Computed values

According to HSE06 on r2SCAN geometries, heavily oxygen-doped GaAlAs₂ (P-4m2) with 6.25% arsenic-site substitution (1.4×10²¹ cm⁻³) (ordered alloy, periodic array of neutral dopants, at the undoped r2SCAN lattice, site symmetry mm2, no spin-orbit coupling) (remark: not checked against measurements) has a calculated band gap of the undoped host of 1.824 eV.

At the HSE06 on r2SCAN+rVV10 geometries level, 2H-MoSe2 (P63/mmc) with Zr on 4.17% of the Mo sites (6.7×10²⁰ cm⁻³) (bulk layered crystal, periodic array of neutral dopants, at the undoped r2SCAN+rVV10 lattice, no spin-orbit coupling) (remark: not checked against measurements) shows a calculated band gap of the undoped host of 1.388 eV.

At the LAK on r2SCAN geometries level, α-Ga2O3 (R-3c) with Nb on 6.25% of the Ga sites (2.6×10²¹ cm⁻³) (periodic array of neutral dopants, at the undoped r2SCAN lattice, no spin-orbit coupling) (remark: not checked against measurements) shows a calculated band gap of the undoped host of 3.833 eV.

At the r²SCAN level, In_Zn-doped cubic ZnS (F-43m) at 1.56% Zn-site occupancy (4.0×10^20 cm^-3) (non-SOC calculation, ordered array of neutral impurities, host at its undoped r2SCAN lattice constants) (remark: not checked against measurements) shows a calculated band gap of the undoped host of 2.704 eV.